Relaxed structures from a DFT study of interstitial H near the interface of amorphous Al2O3 on amorphous SiO2

They can include metastable forms and reference structures, such as a clean host or a free molecule. Learned potentials proposed many of the starting structures, and made any amorphous part.

A periodic cell (Al52HO148Si35, net moment 1 μB), relaxed in HSE06:
236
Lattice="11 0 0 0 11 0 0 0 24.3453" pbc="T T T"
Al 2.101 8.899 0.016
Al 5.4 1.041 0.097
Al 2.466 2.829 0.108
O 0.921 2.004 0.29
Si 7.04 7.437 0.316
O 3.937 8.91 0.284
O 3.014 6.074 0.36
O 4.083 2.148 0.478
Si 8.809 5.189 0.48
Al 5.923 4.828 0.631
O 2.176 10.586 0.683
Al 0.483 0.38 0.929
Al 10.491 2.882 0.893
O 7.574 4.384 1.208
O 5.981 6.552 1.223
Al 9.83 7.741 1.215
O 9.686 1.389 1.321
O 8.072 8.309 1.265
O 1.778 8.1 1.575
Al 3.699 10.222 1.56
O 5.146 0.221 1.708
O 9.486 6.044 1.719
O 2.532 3.478 1.786
Al 2.344 6.436 1.911
O 5.351 4.091 2.098
Al 4.122 2.896 2.172
O 10.829 3.566 2.474
Al 8.539 1.246 2.634
O 10.501 8.477 2.604
O 0.511 10.886 2.661
O 7.527 10.816 2.808
O 1.151 5.563 2.884
Al 7.441 9.068 2.858
Al 1.213 9.223 2.876
O 7.078 2.261 2.979
Al 7.061 4.112 3.033
Al 5.374 6.774 2.968
O 5.862 8.416 3.034
Al 10.224 5.144 3.097
O 3.018 9.91 3.137
Al 5.93 0.865 3.245
Al 1.48 3.731 3.184
O 3.61 6.541 3.223
O 4.368 1.958 3.64
O 8.654 4.394 3.793
O 6.248 5.557 3.957
Al 0.226 0.912 4.062
O 9.52 1.4 4.103
O 1.491 2.103 4.086
O 8.433 8.329 4.097
Al 10.226 7.92 4.332
O 2.765 4.1 4.387
O 10.22 6.181 4.519
O 0.986 8.521 4.489
Al 3.833 10.283 4.639
O 5.525 10.748 4.582
Al 3.007 5.777 4.774
Al 3.092 2.369 5
Al 9.135 5.056 5.527
O 0.25 10.857 5.515
O 2.995 0.539 5.567
Al 9.111 2.319 5.594
O 10.492 3.54 5.618
O 3.54 8.797 5.571
Al 7.812 8.1 5.748
O 4.362 5.692 5.848
Al 6.174 5.859 5.801
O 6.994 1.58 5.892
O 7.931 6.32 5.933
Al 1.869 8.331 5.96
Al 6.574 10.923 6.042
O 1.932 6.579 6.104
O 8.007 9.895 6.122
O 6.064 7.687 6.186
O 9.952 8.36 6.183
O 8.231 3.662 6.344
Al 9.718 10.357 6.48
Al 1.635 0.148 6.589
O 3.436 2.981 6.697
O 9.539 1.145 6.831
Al 4.709 8.556 6.851
Al 6.844 2.891 7.05
O 5.977 4.45 7.088
O 5.567 10.064 7.146
O 9.985 5.534 7.211
Al 10.741 3.956 7.298
Al 4.222 4.565 7.297
O 1.71 9.52 7.34
Al 10.044 7.23 7.568
O 1.298 1.408 7.739
O 1.407 4.248 7.715
Al 1.811 5.95 7.832
O 10.124 10.348 8.243
Al 2.442 2.847 8.306
O 3.483 5.94 8.311
Al 10.58 1.164 8.364
O 0.596 7.139 8.437
O 3.997 8.794 8.465
O 6.4 2.236 8.605
O 10.127 2.906 8.585
O 8.802 8.031 8.588
H 7.9 4.924 8.787
Al 5.654 9.713 8.924
O 4.067 3.708 9.005
Al 2.448 9.419 9.015
O 7.274 10.533 9.122
Al 7.49 7.029 9.245
Al 8.807 9.707 9.234
O 7.751 4.159 9.387
O 4.919 0.18 9.558
Al 5.882 3.72 9.592
O 6.169 8.119 9.682
Al 6.527 1.013 10.001
O 1.814 2.739 9.991
Al 9.092 3.195 9.967
O 2.414 10.868 9.994
Al 3.671 5.315 10.112
O 10.9 0.913 10.235
O 1.695 5.482 10.162
Al 0.737 6.961 10.235
O 5.543 5.356 10.264
O 1.928 8.283 10.343
O 8.453 1.568 10.465
Al 1.621 1.236 10.886
O 9.205 10.015 10.881
O 6.005 2.621 11.019
O 7.774 6.728 10.984
Si 9.576 0.525 11.14
O 10.174 3.994 11.107
O 3.971 6.88 11.119
O 10.301 7.317 11.059
Al 4.088 10.882 11.066
Al 5.809 6.988 11.167
Al 1.39 3.991 11.288
Si 2.979 8.044 11.638
O 5.9 0.128 11.683
O 3.273 4.185 11.659
O 3.784 9.369 11.853
O 3.139 1.034 12.03
Si 9.02 7.109 12.001
O 7.895 3.895 12.195
O 0.943 2.259 12.325
Si 6.545 3.09 12.498
Si 9.425 4.335 12.547
O 9.817 0.864 12.681
O 0.944 5.005 12.667
O 6.017 7.731 12.736
O 2.031 7.452 12.789
O 9.323 5.856 12.98
O 8.563 8.26 13.024
Si 3.806 4.111 13.203
O 5.436 4.056 13.186
Si 6.177 0.33 13.266
O 6.911 1.784 13.386
Si 10.74 1.993 13.407
Si 1.731 6.043 13.579
Si 3.349 1.178 13.654
O 9.938 3.353 13.695
Si 7.082 8.45 13.691
O 6.936 10.07 13.883
O 4.762 0.515 14.025
O 3.307 2.76 13.97
O 3.177 5.381 14.002
O 2.271 0.296 14.452
O 0.784 6.456 14.796
O 0.057 1.456 14.877
O 7.011 7.822 15.184
Si 1.163 0.546 15.597
Si 0.053 6.498 16.209
O 0.541 10.187 16.152
O 9.88 5.394 16.404
O 10.379 7.945 16.476
O 1.82 1.339 16.808
Si 6.901 7.854 16.787
O 1.203 6.246 17.296
O 5.454 7.314 17.276
Si 10.792 9.288 17.261
O 7.181 9.412 17.256
O 7.847 6.706 17.425
O 8.18 1.199 17.526
Si 8.877 5.501 17.683
O 1.739 3.712 17.761
O 8.207 4.009 17.887
O 9.551 10.055 17.926
O 3.241 8.288 17.966
Si 8.045 10.599 17.994
Si 1.897 2.173 18.16
Si 1.92 5.221 18.286
O 3.482 5.658 18.28
Si 4.273 7.087 18.325
Si 8.046 2.517 18.526
O 0.731 8.92 18.51
O 3.344 1.93 18.839
O 9.759 6.036 18.942
Si 2.232 8.929 19.044
O 0.809 1.609 19.246
O 6.582 2.265 19.207
O 2.653 10.441 19.325
O 7.381 10.754 19.477
O 1.153 5.269 19.719
O 9.121 2.426 19.76
Si 3.39 0.729 19.923
O 4.752 7.201 19.886
Si 6.406 0.905 20.091
O 4.907 0.35 20.161
Si 10.684 5.735 20.237
O 2.361 8.023 20.375
Si 0.879 1.337 20.862
O 9.779 4.673 21.031
Si 3.699 7.471 21.102
O 2.476 1.202 21.205
Si 9.626 3.105 21.153
O 10.935 6.85 21.343
O 0.119 0.048 21.463
O 6.709 1.228 21.614
O 0.101 2.564 21.553
O 3.407 6.201 22.029
O 4.311 8.664 22.006
O 9.85 8.955 22.158
O 8.577 2.833 22.345
Si 10.94 7.83 22.601
Si 10.145 10.457 22.628
O 8.785 0.281 22.804
Si 7.761 1.513 22.775
O 1.433 8.385 22.898
O 2.543 3.982 23.21
Si 4.948 9.215 23.346
O 5.091 10.784 23.333
Si 3.48 5.279 23.362
O 5.034 4.821 23.55
O 6.329 8.413 23.642
O 7.924 6.263 23.941
O 10.437 7.274 24.037
O 6.947 1.731 24.148
O 10.791 10.318 24.106
O 9.866 4.167 24.269

A periodic cell (Al52HO148Si35, charge -1), relaxed in HSE06:
236
Lattice="11 0 0 0 11 0 0 0 24.3453" pbc="T T T"
Al 2.427 8.673 0.085
Al 5.393 0.983 0.174
Al 2.583 2.931 0.175
Si 7.191 7.425 0.227
O 3.026 6.161 0.348
O 4.24 8.669 0.287
O 1.113 1.994 0.4
O 4.142 2.169 0.538
Si 8.93 5.171 0.458
Al 6.014 4.94 0.701
O 2.558 10.356 0.718
Al 1.05 0.262 0.823
Al 10.588 2.852 0.884
O 8.179 8.403 1.142
O 9.493 1.601 1.204
O 7.677 4.393 1.186
O 6.205 6.627 1.242
Al 9.912 7.783 1.221
O 9.611 6.069 1.673
O 1.967 8.033 1.68
O 5.21 0.22 1.786
O 2.686 3.668 1.817
Al 4.215 9.748 1.815
Al 2.525 6.383 2.003
O 5.467 4.106 2.121
Al 4.225 2.936 2.214
O 0.001 3.631 2.421
O 0.715 10.896 2.547
Al 8.525 1.341 2.565
O 10.611 8.559 2.571
O 5.707 8.711 2.638
Al 7.436 9.191 2.646
O 7.54 10.904 2.785
Al 1.37 9.221 2.887
Al 7.121 4.15 3.042
Al 10.357 5.183 3.043
O 1.329 5.602 3.088
O 7.111 2.306 3.17
Al 1.591 3.721 3.235
O 3.165 9.812 3.25
Al 5.947 0.893 3.316
O 3.759 6.597 3.325
Al 5.505 7.083 3.439
O 4.444 2.001 3.686
O 8.782 4.407 3.7
Al 0.344 0.906 3.941
O 9.635 1.398 3.943
O 8.371 8.358 3.864
O 1.669 2.038 3.954
O 6.386 5.57 4.016
Al 10.231 8.04 4.279
O 10.131 6.312 4.351
O 2.845 4.084 4.469
O 1.009 8.575 4.513
O 5.533 10.834 4.711
Al 2.954 5.799 4.78
Al 3.867 10.25 4.791
Al 3.168 2.341 5.02
O 5.972 7.779 5.181
Al 9.017 5.243 5.336
Al 9.376 2.406 5.373
O 10.841 3.329 5.422
O 0.237 10.912 5.448
Al 7.815 8.265 5.533
O 2.985 0.525 5.653
O 3.543 8.764 5.702
Al 6.15 5.976 5.845
O 4.309 5.837 5.901
O 7.968 10.06 5.907
O 8.279 3.64 6.028
Al 1.853 8.332 5.997
O 7.927 6.515 6.095
O 1.887 6.587 6.136
O 9.778 8.415 6.069
Al 6.479 10.934 6.252
Al 9.66 10.416 6.367
Al 1.557 0.149 6.603
O 9.438 1.236 6.681
O 6.477 1.548 6.745
O 3.448 2.974 6.722
O 10.17 5.47 6.719
Al 4.812 8.163 6.806
O 5.987 4.494 6.932
Al 10.88 3.932 7.027
Al 7.028 3.102 7.131
O 5.784 9.618 7.159
Al 4.25 4.575 7.284
O 1.614 9.513 7.359
H 5.801 6.99 7.455
Al 9.656 6.897 7.588
O 1.193 1.455 7.704
O 1.437 4.236 7.698
Al 1.729 5.947 7.833
O 10.021 10.479 8.129
Al 2.417 2.819 8.244
Al 10.419 1.301 8.285
O 10.024 3.095 8.359
O 3.416 5.865 8.358
O 0.335 6.939 8.448
O 8.663 8.108 8.504
O 3.961 8.739 8.466
O 8.6 5.692 8.749
O 7.274 3.302 8.934
Al 5.622 9.517 8.937
O 4.173 3.643 8.992
Al 2.413 9.354 8.98
Al 8.842 9.706 9.172
O 7.236 10.386 9.243
Al 8.887 4.047 9.328
Al 7.625 7.001 9.407
O 4.976 0.058 9.644
Al 5.759 3.65 9.822
O 6.16 7.96 9.764
O 1.856 2.713 9.935
O 2.357 10.83 9.943
O 10.754 1.011 10.137
Al 3.637 5.315 10.124
O 1.659 5.437 10.199
Al 0.596 6.868 10.215
O 1.839 8.179 10.272
Al 6.585 0.604 10.437
O 5.553 5.285 10.394
Al 1.502 1.209 10.775
O 9.432 9.851 10.783
O 8.204 1.198 10.867
O 9.699 4.139 10.873
O 5.839 2.383 11.071
O 7.724 6.696 11.141
O 3.934 6.833 11.137
Al 3.951 10.791 11.054
Si 9.564 0.395 11.152
O 10.268 7.236 11.201
Al 1.447 3.935 11.276
Al 5.791 6.944 11.258
Si 2.858 7.953 11.596
O 3.255 4.127 11.672
O 3.61 9.297 11.852
O 5.736 10.888 11.882
O 3.022 0.951 12.028
Si 8.992 7.037 12.137
O 0.867 2.32 12.171
O 7.522 3.945 12.221
Si 9.101 4.259 12.371
Si 6.367 2.919 12.563
O 0.856 4.895 12.641
O 10.088 0.592 12.67
O 1.927 7.346 12.752
O 5.957 7.684 12.846
O 9.197 5.714 13.043
O 8.527 8.215 13.137
Si 10.704 1.964 13.28
O 5.249 3.82 13.312
Si 3.648 3.999 13.259
Si 6.025 0.203 13.442
O 9.66 3.158 13.382
O 6.793 1.644 13.466
Si 1.603 5.956 13.558
Si 3.183 1.078 13.655
Si 7.04 8.373 13.803
O 3.053 2.659 13.974
O 3.04 5.29 14.029
O 4.593 0.467 14.138
O 6.821 9.98 14.079
O 2.081 0.19 14.419
O 0.078 1.689 14.819
O 0.676 6.399 14.784
O 7.047 7.723 15.284
Si 1.027 0.627 15.566
Si 0.016 6.515 16.229
O 0.249 10.365 16.155
O 9.839 5.431 16.486
O 10.385 7.986 16.476
O 1.806 1.34 16.762
Si 6.897 7.838 16.876
O 1.186 6.275 17.301
O 5.441 7.272 17.287
Si 10.728 9.338 17.283
O 7.133 9.417 17.311
O 8.204 1.189 17.629
O 7.843 6.735 17.587
O 1.738 3.737 17.695
Si 8.882 5.527 17.797
O 3.249 8.291 17.947
O 8.234 4.022 17.985
Si 1.899 2.199 18.101
O 9.483 9.969 18.071
Si 8.004 10.585 18.085
Si 1.895 5.227 18.279
O 3.456 5.658 18.29
Si 4.256 7.078 18.331
O 0.778 9.013 18.45
Si 8.072 2.524 18.617
O 3.347 1.956 18.783
O 9.785 6.074 19.033
Si 2.263 8.973 19.02
O 0.803 1.678 19.194
O 6.598 2.291 19.276
O 2.721 10.475 19.286
O 7.319 10.751 19.549
O 1.144 5.228 19.722
Si 3.394 0.786 19.905
O 9.131 2.443 19.859
O 4.751 7.208 19.878
Si 6.412 0.946 20.183
O 4.895 0.455 20.253
Si 10.715 5.741 20.321
O 2.384 8.078 20.362
Si 0.87 1.418 20.811
O 9.759 4.71 21.109
Si 3.72 7.516 21.104
O 2.457 1.255 21.16
Si 9.646 3.135 21.248
O 0.05 0.148 21.341
O 0.066 6.834 21.422
O 0.167 2.658 21.553
O 6.772 1.263 21.685
O 3.456 6.237 22.03
O 4.382 8.698 21.977
O 10.06 8.997 22.175
O 8.66 2.785 22.466
Si 0.13 7.872 22.648
Si 10.242 10.527 22.617
O 8.804 0.205 22.852
Si 7.811 1.471 22.887
O 1.641 8.367 22.948
O 2.637 4.028 23.23
Si 5.121 9.146 23.312
Si 3.553 5.34 23.381
O 5.218 10.713 23.39
O 6.522 8.341 23.455
O 5.103 4.919 23.62
O 8.117 6.263 23.883
O 0.033 10.534 24.008
O 10.617 7.368 24.084
O 6.944 1.682 24.219
O 10.039 4.194 24.259

A periodic cell (Al52O148Si35), relaxed in r2SCAN:
235
Lattice="11 0 0 0 11 0 0 0 24.3453" pbc="T T T"
Al 2.134 8.836 0.037
Al 5.407 0.998 0.139
Al 2.469 2.799 0.117
O 0.933 1.959 0.302
Si 7.035 7.385 0.302
O 3.965 8.852 0.326
O 3.007 6.051 0.354
O 4.087 2.115 0.482
Si 8.819 5.144 0.465
Al 5.925 4.764 0.611
O 2.197 10.53 0.696
Al 0.512 0.325 0.921
Al 10.49 2.833 0.891
O 7.584 4.328 1.184
O 5.978 6.49 1.204
Al 9.809 7.719 1.218
O 9.665 1.351 1.308
O 8.047 8.273 1.264
O 1.758 8.041 1.589
Al 3.71 10.158 1.612
O 9.492 6.013 1.701
O 5.131 0.193 1.752
O 2.537 3.45 1.804
Al 2.332 6.377 1.913
O 5.355 4.045 2.091
Al 4.126 2.849 2.183
O 10.829 3.52 2.472
Al 8.521 1.202 2.622
O 10.472 8.426 2.629
O 0.496 10.808 2.647
O 7.514 10.771 2.838
O 1.143 5.517 2.904
Al 5.347 6.716 2.942
Al 7.397 9.022 2.866
Al 1.188 9.145 2.901
O 7.072 2.222 3
Al 7.073 4.068 3.023
O 5.81 8.369 2.996
Al 10.24 5.122 3.076
Al 1.465 3.659 3.201
O 3.588 6.475 3.228
O 2.983 9.828 3.173
Al 5.911 0.832 3.313
O 4.36 1.931 3.671
O 8.675 4.38 3.748
O 6.249 5.521 3.939
Al 0.226 0.819 4.05
O 9.532 1.353 4.081
O 1.494 2.009 4.071
O 8.375 8.26 4.107
O 2.706 4.037 4.438
Al 10.171 7.88 4.353
O 10.211 6.144 4.519
O 0.934 8.482 4.537
O 5.473 10.626 4.564
Al 3.79 10.182 4.687
Al 2.944 5.727 4.788
Al 3.085 2.303 5.022
Al 9.114 5.023 5.496
O 0.185 10.806 5.54
O 2.959 0.47 5.6
Al 9.249 2.289 5.561
O 10.573 3.475 5.624
O 3.498 8.704 5.633
O 4.336 5.615 5.816
Al 6.146 5.818 5.767
Al 7.773 8.051 5.779
O 6.642 1.538 5.901
O 7.902 6.26 5.956
Al 1.818 8.265 6.009
O 1.885 6.517 6.147
O 7.926 9.861 6.107
Al 6.469 10.859 6.053
O 8.194 3.559 6.153
O 6.023 7.613 6.224
O 9.839 8.294 6.223
Al 9.627 10.292 6.512
Al 1.575 0.105 6.609
O 3.447 2.922 6.737
O 9.443 1.09 6.836
Al 4.662 8.454 6.931
Al 6.829 2.877 6.963
O 5.996 4.465 7.104
O 9.974 5.456 7.162
O 5.503 9.979 7.161
Al 10.773 3.919 7.302
Al 4.22 4.552 7.295
O 1.67 9.484 7.377
Al 9.949 7.128 7.597
O 1.208 1.388 7.734
O 1.429 4.223 7.737
Al 1.788 5.933 7.923
Al 2.425 2.798 8.286
O 3.504 5.997 8.275
O 9.985 10.226 8.273
Al 10.466 1.12 8.387
O 0.514 7.12 8.453
O 6.668 2.387 8.628
O 10.054 2.899 8.559
O 3.988 8.774 8.562
O 8.636 7.684 8.674
Al 5.673 9.71 8.937
O 4.175 3.793 9.013
Al 2.436 9.433 9.034
O 7.28 10.54 9.077
O 7.859 4.672 9.331
Al 8.675 9.487 9.284
O 4.972 0.262 9.509
Al 6.05 3.887 9.483
Al 7.426 6.471 9.498
O 6.272 8.116 9.677
Al 8.991 3.407 9.882
Al 6.603 1.08 9.956
O 1.845 2.75 9.973
O 2.437 10.916 9.957
Al 3.765 5.394 10.058
O 1.712 5.538 10.085
O 5.703 5.601 10.061
O 10.889 0.863 10.209
Al 0.69 6.991 10.247
O 8.458 1.653 10.437
O 1.904 8.298 10.356
Al 1.604 1.246 10.867
O 6.046 2.788 10.949
O 9.1 10.027 10.887
O 10.209 4.084 11.038
Al 4.125 10.965 11.014
Si 9.528 0.54 11.099
O 10.279 7.384 11.111
Al 1.418 4.041 11.224
O 7.727 6.784 11.219
O 4.021 6.918 11.153
Al 5.832 7.284 11.235
O 3.327 4.275 11.593
Si 2.99 8.09 11.627
O 5.946 0.234 11.657
O 3.826 9.414 11.752
O 3.151 1.072 12.002
O 7.952 4.006 12.112
Si 9.043 7.174 12.125
O 0.943 2.281 12.287
Si 6.583 3.229 12.429
Si 9.492 4.402 12.506
O 9.802 0.879 12.643
O 0.988 5.075 12.601
O 2.062 7.531 12.814
O 6.009 8.025 12.794
O 9.411 5.897 13.05
Si 3.853 4.201 13.144
O 5.486 4.216 13.119
Si 6.231 0.461 13.242
O 8.62 8.33 13.156
O 6.924 1.935 13.344
Si 10.734 2.002 13.363
Si 3.385 1.245 13.621
O 9.959 3.381 13.641
Si 1.751 6.096 13.564
Si 7.13 8.633 13.764
O 3.37 2.837 13.901
O 7.056 10.263 13.911
O 4.802 0.585 13.992
O 3.204 5.444 13.969
O 2.312 0.376 14.445
O 0.056 1.468 14.837
O 0.795 6.454 14.792
O 7 7.97 15.235
Si 1.171 0.578 15.574
O 0.565 10.197 16.108
Si 0.056 6.518 16.206
O 9.881 5.415 16.416
O 10.379 7.97 16.454
O 1.788 1.356 16.816
Si 6.902 7.917 16.839
Si 10.799 9.32 17.231
O 1.202 6.278 17.306
O 5.463 7.338 17.307
O 7.867 6.758 17.432
O 7.162 9.464 17.351
O 8.176 1.25 17.557
O 1.757 3.734 17.737
Si 8.884 5.541 17.702
O 8.205 4.055 17.928
O 9.565 10.108 17.891
O 3.24 8.317 17.974
Si 8.061 10.653 18.04
Si 1.893 2.197 18.164
Si 1.921 5.238 18.286
O 3.482 5.682 18.29
Si 4.269 7.114 18.344
O 0.723 8.948 18.493
Si 8.04 2.56 18.566
O 3.343 1.932 18.835
O 9.771 6.073 18.96
Si 2.216 8.944 19.051
O 6.573 2.308 19.246
O 0.803 1.662 19.265
O 2.637 10.452 19.364
O 7.435 10.819 19.545
O 1.151 5.247 19.722
O 9.115 2.442 19.801
Si 3.394 0.743 19.936
O 4.736 7.228 19.911
Si 6.408 0.943 20.132
O 4.915 0.354 20.159
Si 10.691 5.734 20.253
O 2.325 8.012 20.37
Si 0.883 1.368 20.88
O 9.764 4.688 21.049
Si 3.661 7.471 21.116
O 2.485 1.237 21.219
Si 9.62 3.119 21.197
O 10.971 6.836 21.363
O 0.126 0.062 21.451
O 0.098 2.58 21.598
O 6.66 1.284 21.665
O 3.381 6.18 22.024
O 4.252 8.665 22.037
O 9.87 8.953 22.125
O 8.568 2.842 22.391
Si 10.956 7.835 22.604
Si 10.143 10.459 22.606
O 8.768 0.27 22.762
Si 7.752 1.513 22.808
O 1.455 8.376 22.906
O 2.525 3.952 23.216
Si 3.467 5.249 23.354
Si 4.95 9.174 23.366
O 5.123 10.741 23.365
O 5.023 4.783 23.533
O 6.324 8.342 23.606
O 7.938 6.223 23.925
O 10.437 7.29 24.038
O 10.778 10.312 24.087
O 6.961 1.696 24.203
O 9.902 4.139 24.262
